Computed values

CaLa₂Pd₂ (P4/mbm), neutral Ca self-interstitial, 30-atom cell, from the pure elements by PBEsol -> formation energy 2.51 eV
YRuZn₂ (I4/mmm), neutral vacant Zn site, 32-atom cell, from the pure elements by HSE06 (remark: doubtful: it includes the strain energy of another functional's geometry) -> formation energy 0.89 eV
Ge9Si5 (Cm), neutral Si vacancy (site 4 of 5), 42-atom cell, Si-rich by MACE-MPA-0 (machine-learned potential) -> formation energy 2.33 eV
ordered GaTe₀.₂₅Se₀.₇₅ (P2₁/m), neutral antisite Se on the Ga sublattice (site 1 of 4), 32-atom cell, from the pure elements by r2SCAN+D3(BJ) -> formation energy 2.45 eV
BaAuIn₂Ge (I4mm), neutral vacant Au site, 25-atom cell, from the pure elements by HSE06 (remark: doubtful: it includes the strain energy of another functional's geometry) -> formation energy 1.52 eV
Ag₂In₃Bi (Fmm2), neutral vacant Bi site, 36-atom cell, from the pure elements by r2SCAN+rVV10 -> formation energy 0.40 eV
Sc4O (Pm-3m), neutral Sc vacancy (14-fold site), 35-atom cell, O-rich by PBEsol -> formation energy 0.50 eV
Cd3ZnS4 (P3m1), neutral S vacancy (site 2 of 8), 48-atom cell, from the pure elements by r2SCAN+D3(BJ)-ATM -> formation energy 2.87 eV
Sc2GaAlN4 (C2/m), neutral N vacancy (next to 2 Al, 1 Ga and 3 Sc), 32-atom cell, from the pure elements by r2SCAN+SOC -> formation energy 4.15 eV
VRu₄Si₃ (P4/mmm), neutral antisite Ru on the vanadium sublattice, 32-atom cell, from the pure elements by PBEsol -> formation energy 2.23 eV
Mn₈Si (I4/mmm), neutral vacant Mn site (next to 11 Mn and 1 Si), 27-atom cell, Mn-rich by r2SCAN (remark: doubtful: the cells may be in different spin or electronic states, so their differences needn't come from the stated change) -> formation energy -3.69 eV
Sn₂SiGe₃ (I4̄m2), neutral antisite Ge on the Sn sublattice, 30-atom cell, from the pure elements by rev-vdW-DF2 (remark: doubtful: it includes the strain energy of another functional's geometry) -> formation energy -0.19 eV
EuRhSi₃ (I4mm), neutral vacant Si site (5-fold site), 25-atom cell, from the pure elements by r2SCAN (remark: doubtful: it includes the strain energy of another functional's geometry) -> formation energy 1.83 eV
BiSb₅Te₉ (P3m1), neutral vacant Sb site (site 3 of 5), 45-atom cell, from the pure elements by MACE-MPA-0+D3(BJ) (machine-learned potential) -> formation energy 1.14 eV
SrLaCuSe₃ (P1̄), neutral vacant Cu site, 36-atom cell, from the pure elements by MACE-MPA-0 (machine-learned potential) -> formation energy 0.18 eV
LaRhSn3 (I4mm), neutral La vacancy, 25-atom cell, from the pure elements by r2SCAN+SOC (remark: doubtful: it includes the strain energy of another functional's geometry) -> formation energy 3.50 eV
TiNiSi4 (C2/m), neutral Ni-on-Ti antisite, 36-atom cell, from the pure elements by HSE06 (remark: doubtful: it includes the strain energy of another functional's geometry) -> formation energy 1.99 eV
Cd₃Zn₄O₇ (Cm), neutral antisite Cd on the Zn sublattice (site 1 of 4), 28-atom cell, from the pure elements by HSE06 -> formation energy 1.18 eV
ZrMn₆AlSn₅ (P6̄m2), neutral antisite Al on the Sn sublattice (site 3 of 4), 39-atom cell, from the pure elements by WC (remark: doubtful: it includes the strain energy of another functional's geometry) -> formation energy -0.33 eV
Ti3SiO8 (Cm), neutral Ti interstitial, 36-atom cell, from the pure elements by vdW-DF-cx (remark: doubtful: it includes the strain energy of another functional's geometry) -> formation energy -0.54 eV
YFeB (P4/nmm), neutral vacant B site, 24-atom cell, from the pure elements by r2SCAN (remark: doubtful: it includes the strain energy of another functional's geometry) -> formation energy 1.94 eV
MgRh2NiN (P4/mmm), neutral Mg vacancy, 30-atom cell, from the pure elements by r2SCAN+rVV10 -> formation energy 2.63 eV
Sc₅Ga₂Si (Fmmm), neutral antisite Ga on the Sc sublattice (14-fold site), 32-atom cell, from the pure elements by PET-OMAD-S (machine-learned potential) -> formation energy 0.10 eV
TaPt12Al3 (P4/mmm), neutral B interstitial, 32-atom cell, from the pure elements by TM (remark: doubtful: it includes the strain energy of another functional's geometry) -> formation energy 1.37 eV
ordered Ge₀.₈₇₅Si₀.₁₂₅ (P2₁/m), neutral vacant Ge site (site 2 of 7), 64-atom cell, Ge-rich by PET-OMat-S (machine-learned potential) -> formation energy 2.34 eV
LaIr₃Zn₂ (P6/mmm), neutral B at an interstitial site, 36-atom cell, from the pure elements by HSE06 (remark: doubtful: it includes the strain energy of another functional's geometry) -> formation energy -0.39 eV
YAl₆ (P4/nbm), neutral antisite Y on the Al sublattice (5-fold site), 28-atom cell, Al-rich by HSE06 (remark: doubtful: it includes the strain energy of another functional's geometry) -> formation energy 1.39 eV
ScHfZn₂ (P4/mmm), neutral antisite Zn on the Hf sublattice, 32-atom cell, from the pure elements by optPBE-vdW (remark: doubtful: it includes the strain energy of another functional's geometry) -> formation energy 0.36 eV
ScRuNiSi2 (I-4m2), neutral Si-on-Ni antisite, 25-atom cell, from the pure elements by PET-OMat-S (machine-learned potential) -> formation energy 1.45 eV
CaYIr2Ga (C2), neutral Ca-on-Y antisite, 35-atom cell, from the pure elements by PET-OMat-S (machine-learned potential) -> formation energy 0.69 eV
Sn₂ZnO₃ (Pmn2₁), neutral vacant O site (next to 2 Sn and 1 Zn), 24-atom cell, from the pure elements by vdW-DF-C09 (remark: doubtful: it includes the strain energy of another functional's geometry) -> formation energy 3.43 eV
SrIr4Zn8 (C2/m), neutral Ir-on-Zn antisite (next to 4 Ir and 6 Zn), 26-atom cell, from the pure elements by PET-OMat-S (machine-learned potential) -> formation energy 0.56 eV